First-principles data

(100)-oriented Ga<sub>2</sub>Al<sub>3</sub>As<sub>5</sub> surface (I-4m2), 4.1 Å slab
functional: PBE
surface formation energy: 0.52 J/m2

(010)-oriented CuGaSeTe surface (Cc), 8.2 Å slab
functional: PBEsol
surface formation energy: 0.40 J/m2